Calculated properties

Formula  Symmetry  Case  Method  Result
In6NP2As3  P3m1  (0001)-plane biaxial strain: -1%  PBEsol  lowest optical phonon at the zone centre (negative if imaginary) 27.23 cm⁻¹
Cu2HgTiSSe3  Cm  +3% shear strain between [001] and [010]  SevenNet-l3i5+D3(BJ) (machine-learned potential)  lowest optical phonon at the zone centre (negative if imaginary) 28.09 cm⁻¹
BaLaAl2Ge2  P-3m1  -  PET-OMat-S (machine-learned potential)  lowest optical phonon at the zone centre (negative if imaginary) 72.48 cm⁻¹
Co2AgSn4  R-3m  -  PBEsol  lowest optical phonon at the zone centre (negative if imaginary) 77.57 cm⁻¹
Ba2SbBr  R-3m  -  PET-OMAD-S (machine-learned potential)  lowest optical phonon at the zone centre (negative if imaginary) 62.18 cm⁻¹; mean lattice thermal conductivity at 300 K 1.073 W/(m K); lattice thermal conductivity across the c axis at 300 K 1.254 W/(m K); lattice thermal conductivity along the c axis at 300 K 0.712 W/(m K); mean lattice thermal conductivity at 300 K with a single isotope of each element 1.076 W/(m K)
Na2CdO2  I4/mmm  -  PBEsol  lowest optical phonon at the zone centre (negative if imaginary) 109.8 cm⁻¹; mean electronic relative permittivity 3.914; mean lattice thermal conductivity at 300 K 4.388 W/(m K); lattice thermal conductivity across the c axis at 300 K 4.044 W/(m K); lattice thermal conductivity along the c axis at 300 K 5.078 W/(m K); mean lattice thermal conductivity at 300 K with a single isotope of each element 4.433 W/(m K)
TiTaGaC  P-3m1  (0001)-plane biaxial strain: -1.5%  PBEsol  lowest optical phonon at the zone centre (negative if imaginary) 78.05 cm⁻¹
SrZnOTe  P63mc  -  MACE-MPA-0 (machine-learned potential)  lowest optical phonon at the zone centre (negative if imaginary) 33.69 cm⁻¹